Calculated properties

## NdH2O2Cl (space group P21/m, no. 11)
DFT-PBEsol results
magnetic moment: 0.50 Bohr magnetons per atom

## intermetallic Sc3Ir2Co (space group Cmmm, no. 65), (010) face, 6.7 Å film
hybrid DFT (HSE06) results
remark: doubtful
magnetic moment: 0.26 Bohr magnetons per atom

## intermetallic Mn3Au4 (space group I4/mmm, no. 139)
GAM results
remark: not the ground state
magnetic moment: 1.74 Bohr magnetons per atom

## VCoAs (space group Pnma)
DFT-PBEsol results
magnetic moment: 0.26 Bohr magnetons per atom

## MgNd2TiO6 (space group P21/c)
DFT (r2SCAN) results
magnetic moment: 0.60 Bohr magnetons per atom

## CuWO4 (space group P21/c)
N12 results
remark: not the ground state
magnetic moment: 0.15 Bohr magnetons per atom

## MoO2 (space group Fm-3m)
r2SCAN+D3(BJ)-ATM results
magnetic moment: 0.67 Bohr magnetons per atom

## intermetallic TiMnFePt (space group F-43m, no. 216)
DFT (r2SCAN) results
magnetic moment: 1.25 Bohr magnetons per atom